Q: What does binary-encounter-Bethe (BEB) theory on G0W0 levels//ωB97X-D3(BJ) give for gaseous Zr(SiH3)(NMe2)3 (name: tris(dimethylamido)(silyl)zirconium) (remark: not checked against measurements)?
A: The 10 eV total electron ionisation (EI) cross-section is 1.29 Å², the 12 eV total electron ionisation (EI) cross-section is 3.29 Å², the 15 eV total electron ionisation (EI) cross-section is 7.37 Å², the 20 eV total electron ionisation (EI) cross-section is 15.6 Å², the 30 eV total electron ionisation (EI) cross-section is 26.8 Å² and the 50 eV total electron ionisation (EI) cross-section is 35.2 Å².

Task: estimate the binary-encounter-Bethe (BEB) theory on G0W0 levels//ωB97X-D3(BJ) result for gaseous GaMe2(NHMe) (name: dimethyl(methylamido)gallium) (remark: not checked against measurements).
Answer: 10 eV total electron ionisation (EI) cross-section 0.208 Å², 12 eV total electron ionisation (EI) cross-section 0.860 Å², 15 eV total electron ionisation (EI) cross-section 2.35 Å², 20 eV total electron ionisation (EI) cross-section 5.89 Å², 30 eV total electron ionisation (EI) cross-section 10.8 Å² and 50 eV total electron ionisation (EI) cross-section 14.7 Å²

Task: estimate the binary-encounter-Bethe (BEB) theory on G0W0 levels//ωB97X-D3(BJ) result for gaseous GaCl(OMe) (name: chloro(methoxo)gallium) (remark: not checked against measurements).
Answer: 10 eV total electron ionisation (EI) cross-section 0.0884 Å², 12 eV total electron ionisation (EI) cross-section 0.413 Å², 15 eV total electron ionisation (EI) cross-section 1.77 Å², 20 eV total electron ionisation (EI) cross-section 4.27 Å², 30 eV total electron ionisation (EI) cross-section 7.67 Å² and 50 eV total electron ionisation (EI) cross-section 10.5 Å²

Task: estimate the binary-encounter-Bethe (BEB) theory on G0W0 levels//ωB97X-D3(BJ) result for gaseous [CuH]2 (name: copper monohydride dimer) (remark: not checked against measurements).
Answer: 10 eV total electron ionisation (EI) cross-section 0.308 Å², 12 eV total electron ionisation (EI) cross-section 0.937 Å², 15 eV total electron ionisation (EI) cross-section 2.07 Å², 20 eV total electron ionisation (EI) cross-section 3.70 Å², 30 eV total electron ionisation (EI) cross-section 5.83 Å² and 50 eV total electron ionisation (EI) cross-section 7.87 Å²

Q: What does binary-encounter-Bethe (BEB) theory on G0W0 levels//ωB97X-D3(BJ) give for gaseous MgH(vinyl) (name: hydrido(vinyl)magnesium) (remark: not checked against measurements)?
A: The 10 eV total electron ionisation (EI) cross-section is 0.102 Å², the 12 eV total electron ionisation (EI) cross-section is 0.950 Å², the 15 eV total electron ionisation (EI) cross-section is 2.42 Å², the 20 eV total electron ionisation (EI) cross-section is 4.66 Å², the 30 eV total electron ionisation (EI) cross-section is 7.35 Å² and the 50 eV total electron ionisation (EI) cross-section is 9.01 Å².

Task: estimate the binary-encounter-Bethe (BEB) theory on G0W0 levels//ωB97X-D3(BJ) result for gaseous CBr (name: bromomethylidyne radical) (remark: not checked against measurements).
Answer: 10 eV total electron ionisation (EI) cross-section 0.0711 Å², 12 eV total electron ionisation (EI) cross-section 0.247 Å², 15 eV total electron ionisation (EI) cross-section 1.08 Å², 20 eV total electron ionisation (EI) cross-section 2.55 Å², 30 eV total electron ionisation (EI) cross-section 4.46 Å² and 50 eV total electron ionisation (EI) cross-section 5.84 Å²

Task: estimate the binary-encounter-Bethe (BEB) theory on G0W0 levels//ωB97X-D3(BJ) result for gaseous InH2(OEt) (name: ethoxodihydridoindium) (remark: not checked against measurements).
Answer: 10 eV total electron ionisation (EI) cross-section 0.0280 Å², 12 eV total electron ionisation (EI) cross-section 0.524 Å², 15 eV total electron ionisation (EI) cross-section 1.86 Å², 20 eV total electron ionisation (EI) cross-section 4.63 Å², 30 eV total electron ionisation (EI) cross-section 8.60 Å² and 50 eV total electron ionisation (EI) cross-section 12.1 Å²

Q: What does binary-encounter-Bethe (BEB) theory on G0W0 levels//ωB97X-D3(BJ) give for gaseous MeSH (name: methanethiol) (remark: not checked against measurements)?
A: The 10 eV total electron ionisation (EI) cross-section is 0.0999 Å², the 12 eV total electron ionisation (EI) cross-section is 0.495 Å², the 15 eV total electron ionisation (EI) cross-section is 1.36 Å², the 20 eV total electron ionisation (EI) cross-section is 3.14 Å², the 30 eV total electron ionisation (EI) cross-section is 5.58 Å² and the 50 eV total electron ionisation (EI) cross-section is 7.33 Å².

Task: estimate the binary-encounter-Bethe (BEB) theory on G0W0 levels//ωB97X-D3(BJ) result for gaseous SnHEt (name: ethylhydridotin) (remark: not checked against measurements).
Answer: 10 eV total electron ionisation (EI) cross-section 0.540 Å², 12 eV total electron ionisation (EI) cross-section 1.47 Å², 15 eV total electron ionisation (EI) cross-section 3.03 Å², 20 eV total electron ionisation (EI) cross-section 5.87 Å², 30 eV total electron ionisation (EI) cross-section 9.33 Å² and 50 eV total electron ionisation (EI) cross-section 11.4 Å²

Task: estimate the binary-encounter-Bethe (BEB) theory on G0W0 levels//ωB97X-D3(BJ) result for gaseous MnCl (name: manganese monochloride) (remark: not checked against measurements).
Answer: 10 eV total electron ionisation (EI) cross-section 0.311 Å², 12 eV total electron ionisation (EI) cross-section 0.811 Å², 15 eV total electron ionisation (EI) cross-section 2.05 Å², 20 eV total electron ionisation (EI) cross-section 3.81 Å², 30 eV total electron ionisation (EI) cross-section 5.90 Å² and 50 eV total electron ionisation (EI) cross-section 7.36 Å²

Q: What does binary-encounter-Bethe (BEB) theory on G0W0 levels//ωB97X-D3(BJ) give for gaseous IrI3 (name: iridium triiodide) (remark: not checked against measurements; a ground state's spin is unsure)?
A: The 10 eV total electron ionisation (EI) cross-section is 0.872 Å², the 12 eV total electron ionisation (EI) cross-section is 3.18 Å², the 15 eV total electron ionisation (EI) cross-section is 7.69 Å², the 20 eV total electron ionisation (EI) cross-section is 13.4 Å², the 30 eV total electron ionisation (EI) cross-section is 19.8 Å² and the 50 eV total electron ionisation (EI) cross-section is 23.5 Å².

Q: What does binary-encounter-Bethe (BEB) theory on G0W0 levels//ωB97X-D3(BJ) give for gaseous SiCl2(OH2) (name: aquadichlorosilicon) (remark: not checked against measurements)?
A: The 10 eV total electron ionisation (EI) cross-section is 0.147 Å², the 12 eV total electron ionisation (EI) cross-section is 0.663 Å², the 15 eV total electron ionisation (EI) cross-section is 2.46 Å², the 20 eV total electron ionisation (EI) cross-section is 5.48 Å², the 30 eV total electron ionisation (EI) cross-section is 9.49 Å² and the 50 eV total electron ionisation (EI) cross-section is 12.5 Å².

Q: What does binary-encounter-Bethe (BEB) theory on G0W0 levels//ωB97X-D3(BJ) give for gaseous Ti(MeCp)H3 (name: trihydrido(methylcyclopentadienyl)titanium) (remark: not checked against measurements)?
A: The 10 eV total electron ionisation (EI) cross-section is 0.124 Å², the 12 eV total electron ionisation (EI) cross-section is 1.36 Å², the 15 eV total electron ionisation (EI) cross-section is 3.63 Å², the 20 eV total electron ionisation (EI) cross-section is 8.06 Å², the 30 eV total electron ionisation (EI) cross-section is 14.2 Å² and the 50 eV total electron ionisation (EI) cross-section is 18.9 Å².

Q: What does binary-encounter-Bethe (BEB) theory on G0W0 levels//ωB97X-D3(BJ) give for gaseous MoCl3(NEtMe) (name: trichloro(ethylmethylamido)molybdenum) (remark: not checked against measurements)?
A: The 10 eV total electron ionisation (EI) cross-section is 0.251 Å², the 12 eV total electron ionisation (EI) cross-section is 1.09 Å², the 15 eV total electron ionisation (EI) cross-section is 4.39 Å², the 20 eV total electron ionisation (EI) cross-section is 10.6 Å², the 30 eV total electron ionisation (EI) cross-section is 19.0 Å² and the 50 eV total electron ionisation (EI) cross-section is 25.6 Å².

Q: What does binary-encounter-Bethe (BEB) theory on G0W0 levels//ωB97X-D3(BJ) give for gaseous SiMe2(CF3) (name: dimethyl(trifluoromethyl)silicon) (remark: not checked against measurements)?
A: The 10 eV total electron ionisation (EI) cross-section is 0.160 Å², the 12 eV total electron ionisation (EI) cross-section is 0.414 Å², the 15 eV total electron ionisation (EI) cross-section is 1.21 Å², the 20 eV total electron ionisation (EI) cross-section is 3.87 Å², the 30 eV total electron ionisation (EI) cross-section is 8.43 Å² and the 50 eV total electron ionisation (EI) cross-section is 12.6 Å².

Task: estimate the binary-encounter-Bethe (BEB) theory on Hartree-Fock orbitals with an ωB97M-V threshold result for gaseous PtCl2(PMe3) (name: dichloro(trimethylphosphine)platinum) (remark: not checked against measurements).
Answer: 10 eV total electron ionisation (EI) cross-section 0.273 Å², 12 eV total electron ionisation (EI) cross-section 1.03 Å², 15 eV total electron ionisation (EI) cross-section 3.42 Å², 20 eV total electron ionisation (EI) cross-section 8.61 Å², 30 eV total electron ionisation (EI) cross-section 16.1 Å² and 50 eV total electron ionisation (EI) cross-section 22.3 Å²